Computed values

Compound; System; Functional; Remark; Energy relative to the wurtzite phase [meV per formula unit]
Lu-substituted Al0.75Sc0.25N in the rocksalt structure (Lu cation-site fraction 12.5%); fully relaxed, single Al30Sc12Lu6N48 SQS; r²SCAN; the same calculation in r2SCAN+rVV10 missed its lab check; 189.8
layered hexagonal (held flat) Al0.67Sc0.33N with P on 8.33% of the anion sites; stress-free, one quasi-random Al32Sc16P4N44 cell; DFT-LDA; not checked against measurements; 140.0